Computed values

compound & space group & functional & bulk modulus B [GPa] \\
\hline
GeHgK$_{2}$Se$_{4}$ & I-42m & r2SCAN+rVV10 & 27 \\
Mo3GaB3 & Cmcm & r²SCAN & 270 \\
Sc3GeTe & P4/nmm & r²SCAN & 72 \\
HOY & Pnma & r²SCAN & 124 \\
Dy$_{12}$O$_{41}$Si$_{10}$Ti$_{2}$ & C2/m & r²SCAN & 143 \\
Ti2TaO2N & P-6m2 & r²SCAN & 248 \\
NiCu2AgAuAl2 & P4/nmm & r²SCAN & 145 \\
AlCaO$_{6}$SrTa & F-43m & r²SCAN & 191 \\
Na8Ca2Zr26N39 & P1 & r²SCAN & 134 \\
CeO$_{6}$OsSr$_{2}$ & P2$_{1}$/c & r²SCAN & 147 \\
CuIrNi$_{40}$Te$_{32}$ & Pm & r²SCAN & 56 \\
AuBiCa$_{2}$ & Fm-3m & r²SCAN & 46 \\